Simulation summary

crystal  space group  system  method  remark  result
α-Al2O3  R-3c  C on O's site next to Ge on Al's site, charge -1  DFT-r2SCAN  such values missed their lab check, which had only other elements  initial-state Al 2p binding-energy shift from the perfect crystal (one atom 2.2 Å from the defect's centre) -1.34 eV; initial-state Al 2p binding-energy shift from the perfect crystal (one atom 2.4 Å from the defect's centre) -1.42 eV; initial-state Al 2p binding-energy shift from the perfect crystal (one atom 2.6 Å from the defect's centre) -1.27 eV; initial-state Al 2p binding-energy shift from the perfect crystal (one atom 3.2 Å from the defect's centre) -0.39 eV
interstitial H near the interface of amorphous HfO2 on amorphous InGaZnO4  -  5.2 Å into the amorphous HfO2 from interface 1, bonded to 1 O at charge +1, bonded to 2 Hf at charge -1  DFT-r2SCAN  one site in one model; shallow levels aren't counted  stable charge across the gap of amorphous InGaZnO4 1 e
amorphous oxide with a metal composition of In:Ga:Zn = 1:2:1  -  O atom (of a hydroxyl; neighbours Zn at 2.02 Å (which has 5 O), Zn at 2.19 Å (4 O), In at 2.21 Å (5 O); H at 0.978 Å; 0.98 Å from the defect) at interstitial H (charge +1; as a hydroxyl; nearest metals Zn at 2.3 Å, Ga at 2.5 Å, In at 2.7 Å, Zn at 2.8 Å and Ga at 3.0 Å)  r²SCAN ΔSCF  a learned potential made the glass; includes a lasting rearrangement of the glass; without the cell's charged background, about 0.2 eV higher per unit of positive charge  core-level O 1s binding-energy shift (relative to its element's mean in the defect-free film) 1.09 eV
gaseous Ag(iPrCp)  -  -  PBE0-D3(BJ)  -  shortest Ag-C distance (centre to ligand) 2.156 Å; longest Ag-C distance (centre to ligand) 3.508 Å; intrinsic atomic orbital charge on the central Ag 0.47 e; Bader charge on the central Ag 0.34 e